Calculated properties

compound & space group & functional & result \\
\hline
InGa$_2$Al$_3$P$_5$N & Cm & PBEsol & mean P–neighbor distance (4 nearest neighbors) 2.378 Å; mean N–neighbor distance (4 nearest neighbors) 2.068 Å \\
Be$_2$Si$_2$AsP$_3$ & Pm & PBEsol & mean P–neighbor distance (4 nearest neighbors) 2.244 Å; mean As–neighbor distance (4 nearest neighbors) 2.218 Å \\
Ga10PN5As4 & Pm & PBE & mean P–neighbor distance (4 nearest neighbors) 2.331 Å; mean N–neighbor distance (4 nearest neighbors) 2.107 Å \\
In4GaAlP6 & Cm & PBE & mean P–neighbor distance (4 nearest neighbors) 2.515 Å \\
GaAl$_3$As$_2$P$_2$ & Pm & PBEsol & mean P–neighbor distance (4 nearest neighbors) 2.388 Å \\
In$_2$Al$_2$SbPAs$_2$ & Pm & r²SCAN & mean P–neighbor distance (4 nearest neighbors) 2.524 Å; mean Sb–neighbor distance (4 nearest neighbors) 2.733 Å \\
Pd2AsPBr2 & P21 & PBE & mean P–neighbor distance (4 nearest neighbors) 2.355 Å; mean As–neighbor distance (4 nearest neighbors) 2.500 Å \\
Al$_{12}$SbP$_3$As$_8$ & Cm & PBE & mean P–neighbor distance (4 nearest neighbors) 2.407 Å; mean Sb–neighbor distance (4 nearest neighbors) 2.629 Å \\